Computed values

Compound; Symmetry; Method; Remark; d14 (SHG) [pm/V]
MgHgZn2Se4; I-42m; r2SCAN meta-GGA; signs depend on the cell's orientation; 32.3